Computed values

Mo(CO)6 adsorbed on a full inhibitor layer of trichloro(propyl)silane (bound by Si(nPr)Cl3 → SiC3H7Cl2* + Cl*; 1.7 per nm²) on clean (100) surface of TiN (cell footprint 1.78 nm²) was studied in r2SCAN+rVV10, where its d_min(O_molecule–Ti_surface) equals 2.34 Å, its h(Mo) of the precursor above the uppermost heavy atom of the unperturbed layer equals 0.1 Å and its total Bader charge of the adsorbed molecule equals -0.09 e.